DFT results

At the r²SCAN+rVV10 level, rubidium indium diselenide in #119 shows a density of 4.89 g/cm³, an energy above competing phases of 33 meV/atom and a cohesive energy of 3.30 eV/atom.
According to r²SCAN+rVV10, CsReCl4 in P4/mmm has a density of 3.33 g/cm³, an energy above competing phases of 108 meV/atom and a cohesive energy of 3.72 eV/atom.
According to DFT-r2SCAN, As4Br5Cs7Fe4 in #123 has a density of 4.85 g/cm³, an energy above competing phases of 29 meV/atom, a cohesive energy of 3.27 eV/atom and a states at Fermi level of 0.19 per eV per atom.
According to r²SCAN+rVV10, Al2As2K2O7 in #164 has a density of 3.15 g/cm³, an energy above competing phases of -15 meV/atom and a cohesive energy of 5.08 eV/atom.
According to DFT-r2SCAN, A15 Nb3Ga in Pm-3n has a density of 8.41 g/cm³, an energy above competing phases of 45 meV/atom, a cohesive energy of 5.77 eV/atom and a states at Fermi level of 1.55 per eV per atom.
At the DFT-r2SCAN level, FeGe10 in #164 shows a density of 5.41 g/cm³, a cohesive energy of 3.80 eV/atom and a states at Fermi level of 0.183 per eV per atom.
According to r²SCAN+rVV10, Br7K5Rb2 in #71 has a density of 2.82 g/cm³, an energy above competing phases of 40 meV/atom and a cohesive energy of 3.13 eV/atom.
According to DFT-PBE, AsCoMn in #189 has a density of 8.14 g/cm³, an energy above competing phases of 14 meV/atom, a cohesive energy of 4.20 eV/atom and a states at Fermi level of 0.49 per eV per atom.